DFT results

HSE06 hybrid DFT predicts that Ca4SbAsO [I4mm] has a lattice thermal conductivity along a at 300 K by the Boltzmann equation in HSE06 of 3.95 W/(m K), a lattice thermal conductivity along b at 300 K by the Boltzmann equation in HSE06 of 3.95 W/(m K), a lattice thermal conductivity along c at 300 K by the Boltzmann equation in HSE06 of 2.59 W/(m K), a free path beyond which half of the heat is carried at 300 K by the Boltzmann equation in HSE06 of 31.5 nm, a mean lattice thermal conductivity with one isotope of each element at 300 K by the Boltzmann equation in HSE06 of 3.52 W/(m K) and a share of the heat-carrying phonons' scattering that is by four-phonon collisions at 300 K by the Boltzmann equation in HSE06 of 9.4 %.
r2SCANh gives NaCaBe2B2O6F [#9] a calculated band gap of 6.75 eV.
r2SCAN meta-GGA gives the (102) surface of LaCuS2 [P21/c] a surface energy of 0.48 J/m².
HSE06 hybrid DFT gives BiMnSrF [#129] a calculated least direct gap of 1.37 eV.
r2SCAN meta-GGA predicts that zabuyelite (Li2CO3) [C2/c] has a lattice thermal conductivity along a at 300 K by the Boltzmann equation in r2SCAN of 8.75 W/(m K), a lattice thermal conductivity along b at 300 K by the Boltzmann equation in r2SCAN of 6.89 W/(m K), a lattice thermal conductivity along c at 300 K by the Boltzmann equation in r2SCAN of 4.33 W/(m K), a free path beyond which half of the heat is carried at 300 K by the Boltzmann equation in r2SCAN of 32.0 nm, a mean lattice thermal conductivity with one isotope of each element at 300 K by the Boltzmann equation in r2SCAN of 6.91 W/(m K) and a share of the heat-carrying phonons' scattering that is by four-phonon collisions at 300 K by the Boltzmann equation in r2SCAN of 34.4 %. Experimentally, it has a thermal conductivity of 1.463 W/(m K) (solid).
r2SCAN meta-GGA gives layered perovskite Sr2RuO4 [I4/mmm] a resistivity times mean free path of 33.0 10⁻¹⁶ Ω m², a resistivity times mean free path, along the best axis of 22.5 10⁻¹⁶ Ω m², a resistivity times mean free path, along the worst axis of 475.8 10⁻¹⁶ Ω m² and a spin polarisation of the current, negative for the minority spin of -100 %.
r2SCAN meta-GGA predicts that KZn2(BO3)Br2 [R32] has a volume of 22.4 Å³ per atom.
r2SCAN meta-GGA predicts that Ti4SiC2 [Cmcm] has a ratio of the second-greatest to the greatest of the three principal plasma energies of 0.63, a share of sunlight that a flat surface absorbs of 49 %, a transmittance of daylight through a film 10 nm thick of 24 %, a plasmonic quality −ε1/ε2 at 633 nm of 0.00, a reflectance at 633 nm of 44 % and a contrast of the reflectance between polarisations at 633 nm of 1 points.
r2SCAN meta-GGA predicts that HfNF [#14] has an electronic permittivity by r2SCAN of 5.18.
r2SCAN meta-GGA predicts that the (102) facet of AuNb [#129] has a work function of 4.35 eV.
r2SCAN+rVV10 predicts that ScSeS [#2] has a shear modulus of 34 GPa and a Young's modulus of 86 GPa.
HSE06 hybrid DFT predicts that ScTe5 [#14] has a calculated band gap of 0.91 eV.
r2SCAN meta-GGA gives the (110) facet of ZnBa3O4 [#36] a surface energy of 0.49 J/m².
r2SCAN meta-GGA gives Rh2FeSn [I4/mmm] a net moment of 1.03 μB per atom. In experiments on Rh2FeSn (I4/mmm), the saturation moment per atom is 0.76 μB (tetragonally distorted Heusler, from low-field study).
G₀W₀@r2SCAN (with r2SCAN's spin-orbit coupling added) predicts that zinc-blende GeSi has a calculated least direct gap by G0W0 with spin-orbit coupling of 2.56 eV and a calculated excess of the least direct gap over the band gap by G0W0 with spin-orbit coupling of 1.36 eV.
r2SCAN meta-GGA gives GaNb5 [#65] a density of 8.46 g/cm³, an energy above competing phases of 38 meV/atom, a cohesive energy of 5.98 eV/atom and a states at Fermi level of 0.85 per eV per atom.
r2SCAN meta-GGA gives Co4Ca3Si4 [#217] a bulk modulus of 113 GPa.
r2SCAN meta-GGA gives the (023) surface of Hf3InN [Cmcm] a surface energy of 1.93 J/m².
r2SCAN meta-GGA predicts that Nb2Ba4O9 [#174] has a bulk modulus of 81 GPa.
r2SCAN meta-GGA gives VMg5O6 [#12] a bulk modulus of 171 GPa.
r2SCAN meta-GGA predicts that Ac3TlO6 [#36] has a calculated band gap of 1.98 eV.
r2SCAN meta-GGA gives gallium arsenate [#14] a shear modulus of 131 GPa and a Young's modulus of 329 GPa.
B3LYP, of the electrons alone, at long wavelengths gives CdAg2SiTeS3 [#8] a birefringence of 0.106 and a refractive index of 2.457.
HSE06 hybrid DFT predicts that SnCdAg2Se3S [#7] has a calculated least direct gap of 1.20 eV.